transition-state theory on ωB97M-V//r2SCAN+rVV10 predicts that the reaction H* + H* → H2(g) (recombinative desorption; both atoms leave one Si atom) with both atoms from the first of two neighbouring top atoms that aren't dimerised (SiH-H and SiH-H) on hydrogen-passivated silicon (001) 2×1 surface at −3.0% strain parallel to the surface (cell cross-section 2.22 nm² parallel to the surface) (remark: r2SCAN+rVV10 missed its lab check on barriers) has a log10(k/s⁻¹) at 400 °C of -0.7, a log10(k/s⁻¹) at 600 °C of 2.9, a log10(k/s⁻¹) at 800 °C of 5.2 and a log10(k/s⁻¹) at 1000 °C of 6.8. transition-state theory on r2SCAN+rVV10 gives the reaction SiHCl3(g) → SiCl3* + H* (dissociative adsorption) at neighbouring atoms of two dimers in one row (bare Ge and bare Ge) on clean Si(001)-2×1 (2.36 nm² cell) (remark: this method missed its lab check on barriers; a state with two lone dangling bonds may have a lower, spin-polarized form) a log10 of the surface reaction rate constant in s⁻¹, starting from the adsorbed state, at 800 °C of 10.0 and a log10 of the surface reaction rate constant in s⁻¹, starting from the adsorbed state, at 1000 °C of 10.3. transition-state theory on r2SCAN+rVV10 predicts that the reaction O-InMe2* + H2O + H2O → O-InMe(OH)* + CH4 + H2O (co-reactant's ligand exchange; following O-H* + InMe3 → O-InMe2* + CH4; the grafted In is bonded to one O and one OH of the surface) on hydroxylated α-cristobalite SiO2(101) with 4.9 single silanols per nm² (cell cross-section 1.63 nm² parallel to the surface) (remark: this method missed its lab check on barriers) has a log10 of the surface reaction rate constant in s⁻¹, starting from the adsorbed state, at 100 °C of -0.9, a log10 of the surface reaction rate constant in s⁻¹, starting from the adsorbed state, at 200 °C of 2.0, a log10 of the surface reaction rate constant in s⁻¹, starting from the adsorbed state, at 300 °C of 3.9 and a log10 of the surface reaction rate constant in s⁻¹, starting from the adsorbed state, at 400 °C of 5.3.